1. tetragonal V4Fe4Zn3Cu (I4mm, #107): SevenNet-0 (machine-learned potential) shear modulus (Hill average) 38.02 GPa, Young's modulus (Hill average) 106.5 GPa, elastic constant C11 239.5 GPa, elastic constant C12 163.2 GPa, elastic constant C13 146.3 GPa, elastic constant C33 212.9 GPa
2. orthorhombic Al5PAs3Sb (Imm2, #44), at the lattice parameters of Ga5PAs3Sb: GFN1-xTB (tight binding) shear modulus (Hill average) 24.93 GPa, Young's modulus (Hill average) 61.52 GPa, Poisson's ratio (Hill average) 0.234, longitudinal speed of sound in a polycrystal 4.558 km/s, transverse speed of sound in a polycrystal 2.687 km/s, elastic Debye temperature 304.6 K
3. KAlTe2 (I4/mcm): DFT (PBEsol) shear modulus (Hill average) 13.56 GPa, Young's modulus (Hill average) 33.51 GPa, energy relative to the C2/c structure -22.92 meV/atom, Poisson's ratio (Hill average) 0.235, longitudinal speed of sound in a polycrystal 3.028 km/s
4. rhombohedral MgInAsSe (R3m, #160): DFT (PBEsol) shear modulus (Hill average) 19.94 GPa, Young's modulus (Hill average) 52.88 GPa, elastic constant C11 86.97 GPa, elastic constant C12 38.49 GPa, elastic constant C13 30.72 GPa
5. tetragonal Ba4AsTe2Br (I4/mmm, #139), at the lattice parameters of Ba4SbTe2Br: r2SCAN meta-GGA shear modulus (Hill average) 15.79 GPa, Young's modulus (Hill average) 38.98 GPa, elastic constant C11 58.13 GPa, elastic constant C12 8.51 GPa, elastic constant C13 9.78 GPa
6. trigonal Sn5Ge6C (P3m1, #156): PET-OMAD-S (machine-learned potential) shear modulus (Hill average) 18.70 GPa, Young's modulus (Hill average) 50.23 GPa, elastic constant C11 71.78 GPa, elastic constant C12 42.47 GPa, elastic constant C13 37.15 GPa, elastic constant C33 107.0 GPa
7. trigonal Sr2In6Si (P-3m1, #164): MACE-MPA-0 (machine-learned potential) shear modulus (Hill average) 9.93 GPa, Young's modulus (Hill average) 27.22 GPa, elastic constant C11 45.76 GPa, elastic constant C12 26.74 GPa, elastic constant C13 30.64 GPa, elastic constant C33 50.87 GPa
8. rhombohedral MnB2GeO6 (R-3, #148), in the ferromagnetic phase: DFT (PBEsol) shear modulus (Hill average) 78.28 GPa, Young's modulus (Hill average) 202.5 GPa, elastic constant C11 363.7 GPa, elastic constant C12 125.9 GPa, elastic constant C13 92.18 GPa, elastic constant C33 198.9 GPa
9. tetragonal AgSc2AsSe2 (I-4m2, #119): PET-OMat-S (machine-learned potential) shear modulus (Hill average) 6.24 GPa, Young's modulus (Hill average) 17.94 GPa, elastic constant C11 63.21 GPa, elastic constant C12 41.38 GPa, elastic constant C13 45.23 GPa, elastic constant C33 49.83 GPa
10. TiTaSi (I4/mmm): PET-OMAD-S (machine-learned potential) shear modulus (Hill average) 47.50 GPa, Young's modulus (Hill average) 129.2 GPa, elastic constant C11 181.8 GPa, elastic constant C12 171.8 GPa, elastic constant C13 92.09 GPa, elastic constant C33 317.4 GPa
11. monoclinic Y3GaSe2 (C2/m, #12): PET-OMat-S (machine-learned potential) shear modulus (Hill average) 31.23 GPa, Young's modulus (Hill average) 80.08 GPa, highest zone-centre vibration of the computed cell 191.7 cm⁻¹, energy relative to the Immm order 20.66 meV/atom, Poisson's ratio (Hill average) 0.282, longitudinal speed of sound in a polycrystal 4.317 km/s
12. tetragonal Hf4ZrAg5 (P4/mmm, #123): DFT (PBEsol) shear modulus (Hill average) 26.04 GPa, Young's modulus (Hill average) 72.91 GPa, elastic constant C11 125.1 GPa, elastic constant C12 117.0 GPa, elastic constant C13 113.5 GPa, elastic constant C33 172.3 GPa
13. tetragonal FeNi2Pd2Cu3 (P4mm, #99): PET-OMat-S (machine-learned potential) shear modulus (Hill average) 53.66 GPa, Young's modulus (Hill average) 144.7 GPa, elastic constant C11 226.6 GPa, elastic constant C12 98.68 GPa, elastic constant C13 150.6 GPa, elastic constant C33 176.0 GPa
14. cubic CaIn3 (Pm-3m, #221): MACE-MPA-0 (machine-learned potential) shear modulus (Hill average) 18.09 GPa, Young's modulus (Hill average) 45.20 GPa, elastic constant C11 50.32 GPa, elastic constant C12 19.94 GPa, elastic constant C44 20.32 GPa, Poisson's ratio (Hill average) 0.249
15. rhombohedral MoCo5Al2 (R-3m, #166): MACE-MPA-0 (machine-learned potential) shear modulus (Hill average) 37.91 GPa, Young's modulus (Hill average) 107.5 GPa, elastic constant C11 321.4 GPa, elastic constant C12 177.9 GPa, elastic constant C13 144.6 GPa, elastic constant C33 366.2 GPa
16. cubic MgZrPdZn (F-43m, #216): PET-OMat-S (machine-learned potential) shear modulus (Hill average) 40.97 GPa, Young's modulus (Hill average) 108.5 GPa, elastic constant C11 135.1 GPa, elastic constant C12 86.28 GPa, elastic constant C44 57.95 GPa, Poisson's ratio (Hill average) 0.324